In4Sn4Bi3Sb (P-43m) was studied in r2SCAN, where its density equals 6.967 g/cm³, its mean distance to the nearest neighbour equals 3.170 Å, its lattice constant a equals 7.375 Å, its mean distance from Bi to its 4 nearest neighbours equals 3.217 Å and its mean distance from Sb to its 4 nearest neighbours equals 3.124 Å.

hexagonal Ti₃Ir₂NiSi₃ (P-62m) was studied in r2SCAN, where its density equals 8.952 g/cm³, its mean distance to the nearest neighbour equals 2.509 Å, its lattice constant a equals 7.028 Å, its lattice constant c equals 2.910 Å and its mean distance from the Si site to its 2 nearest neighbours equals 2.457 Å.

Within r2SCAN, rocksalt indium monoarsenide (+1% equibiaxial strain in (001)) is found to have a density of 6.753 g/cm³, a mean distance to the nearest neighbour of 2.832 Å, a shortest distance from As to its first shell of neighbours of 2.832 Å, a longest distance from As to its first shell of neighbours of 2.870 Å and a strain normal to the (001) plane of -0.334 %. Experimentally, unstrained InAs (zincblende, F-43m) has a density of 5.667 g/cm³.

Within r2SCAN, InGaAl2Sb4 (P-4m2) is found to have a density of 4.905 g/cm³, a mean distance to the nearest neighbour of 2.695 Å, a lattice constant a of 4.429 Å, a lattice constant c of 12.52 Å and a mean distance from the Sb site to its 4 nearest neighbours of 2.713 Å.

Ga2AlPBi2 (I-4m2) was studied in r2SCAN, where its density equals 6.150 g/cm³, its mean distance to the nearest neighbour equals 2.587 Å, its lattice constant a equals 4.262 Å, its lattice constant c equals 18.29 Å and its mean distance from the Bi site to its 4 nearest neighbours equals 2.699 Å.

Within r2SCAN, monoclinic Sn₂TaNbO₇ (Cm) is found to have a density of 6.655 g/cm³, a mean distance to the nearest neighbour of 1.934 Å, a lattice constant a of 8.096 Å, a lattice constant b of 7.027 Å, a lattice constant c of 5.480 Å and a β of the conventional cell of 93.85 °.

tetragonal PtCuGa₂ (I-4m2) was studied in r2SCAN, where its density equals 11.79 g/cm³, its mean distance to the nearest neighbour equals 2.670 Å, its lattice constant a equals 3.776 Å, its lattice constant c equals 7.860 Å and its mean distance from the Pt site to its 12 nearest neighbours equals 2.707 Å.

Within PBEsol, YCuSi (P-6m2) is found to have a density of 5.562 g/cm³, a mean distance to the nearest neighbour of 2.570 Å, a lattice constant a of 4.071 Å, a lattice constant c of 3.755 Å and a mean distance from the Cu site to its 3 nearest neighbours of 2.350 Å.